First-principles data

1. HfSnSe4 (P2/m, monoclinic): r2SCAN+rVV10 (remark: doubtful: it includes the strain energy of another functional's geometry) SnSe2–HfSe2 mixing energy (P-3m1 endmembers as reference) 55.81 meV atom⁻¹